DFT results

r²SCAN predicts that Mg3S5Se2Zn4 in R3m, #160 ([0001], [11-20] shear strain component = +2.4%) has an E_strain of 0.763 meV atom⁻¹ and a shear component of the stress tensor of 0.466 GPa. SCAN+rVV10 gives ordered Sn0.5Ge0.5O2 in I-4m2, #119 (ε_biax = +2% in the (001) plane, all other strains zero) an E_strain of 9.808 meV atom⁻¹ and an avg. in-plane stress (+ = tension) of 7.414 GPa.